| compound | space group | functional | C44 [GPa] | Poisson's ratio (Voigt–Reuss–Hill average) |
|---|---|---|---|---|
| TiAlC | P4/nmm | PET-MAD-S 1.6 (machine-learned potential) | 107.6 | 0.222 |